When MnCo2AuN (manganese cobalt gold nitride) [P4/mmm] is calculated with optPBE-vdW, the lowest optical-branch frequency at the BZ center (negative for an imaginary mode) is 130.1 cm-1.